| Crystal | Symmetry | Case | Theory | Remark | Result |
|---|---|---|---|---|---|
| aqueous conversion of [MoF2(OH)2(H2O)2] (distorted octahedral, triplet) to [MoF2(OH)2(H2O)] (trigonal bipyramidal, triplet) | - | H₂O(l) used to balance the equation | r²SCAN-D4/SMD//B3LYP-D4 with no outer waters | not checked against measurements | standard Gibbs free energy change at 25 °C 7.9 kJ/mol |
| non-crystalline In–Ga–Zn oxide with [In]:[Ga]:[Zn] = 1:3:2 | - | O atom (bonded to 1 In and 2 Ga; 2.68 Å from the defect) at an O vacancy holding two H (charge +2; as one H on metal and a hydroxyl; the missing O was bonded to 2 In and 1 Ga; nearest metals Ga at 1.9 Å, In at 2.1 Å, In at 2.2 Å, Ga at 3.2 Å and Ga at 3.2 Å) | HSE06 on r²SCAN geometries | such values missed their lab check; a learned potential made the glass | electric quadrupole coupling constant C_Q of the O-17 nucleus 5.59 MHz |
| β-gallium(III) oxide | C2/m, No. 12 | N-vacancy pair (N_O–Vac_Ga), charge +4, at a 4-fold site of Ga and a 4-fold site of O, C1 but nearly Cs symmetry, local vibrational mode: the 3rd highest of 3, mostly of atoms other than the defect's N | RPBE at r²SCAN's lattice | its lab check passed, but had no case like this | harmonic wavenumber 1044 cm^-1 |
| OH-terminated α-cristobalite SiO2(101) bearing 4.9 single Si–OH groups per square nanometer | - | N atom (in BClH2N; bonded to 2 H and B; accepting an H bond from O, donating an H bond to O) of the adsorbed product of the step O-BCl2* + NH3 → O-BCl(NH2)* + HCl (earlier: BCl3 binds at O-H and loses Cl as HCl), at a coverage of 0.61/nm² | PBEsol ΔSCF on r²SCAN+rVV10 geometries | its lab check passed, but had no case like this; the product may have lower forms | N 1s core ionization energy (relative to the vacuum level of the surface with no adsorbate, calibrated using one experimental peak) 405.10 eV |
| gallium nitride (GaN) | P63mc, No. 186 | substitutional Si solute on the N site at the (0001) deformation fault (I2), defect charge of -1 | PBEsol on r²SCAN geometries | not checked against measurements | dopant segregation energy at the site closest to the fault plane, taken from the side of the polar fault with the lower dopant energy, negative values meaning segregation is favored -0.011 eV; dopant segregation energy at the most favorable site near the fault, taken from the side of the polar fault with the lower dopant energy, negative values meaning segregation is favored -0.043 eV |
| reactant complex of the gas-phase reaction Ru(chd)(CO)2 + SiH3NHSiH3 → RuH(N(SiH3)2)(chd)(CO)2 | - | singlet; second reactant: a molecular model of an imide bridge; surface modeled: silicon nitride; chd: 1,3-cyclohexadiene | PBE0-D3(BJ)//ωB97X-D3(BJ) | not checked against measurements | enthalpy change from the free reactants at 298 K -123.3 kJ/mol |
| clean (110) surface of tungsten | - | tricarbonyl(cycloheptatriene)molybdenum adsorbed on a full inhibitor layer of acetylacetone (enol) (bound by Hacac → C5H7O2* + ½ H2; 2.7 per nm²), slab cell with a surface area of 1.48 nm² | optB88-vdW//r²SCAN+rVV10 | not checked against measurements | energy change on adsorption of the intact molecule (negative if bound) -0.75 eV |
| the intermediate in the aqueous cleavage of the Ge-O bond of Ge(OH)3-OSiH3 (a cluster model of SiGe's oxide) by HBr | - | 3 further explicit waters, etchant at 1 mol/L, its parts already together, associative path; at this point: adduct | B3LYP-D4/C-PCM | - | r(Ge–O_leaving) 2.082 Å; d(Ge–Br) of the new bond 2.432 Å; entering group–reaction centre–leaving group bond angle 179 degrees |